Calculated properties

Calculations on the complex formed by an O dopant on a N site and a Ga dopant on an Al site in w-AlN (charge -1, atom: Ga with 3 N at 2.04 to 2.06 Å, part of the defect) with HSE06 ΔSCF on r2SCAN geometries (remark: such values missed their lab check, which had only other elements) yield a Ga 2p XPS chemical shift vs. Ga on the Al site (q = 0) of -1.57 eV.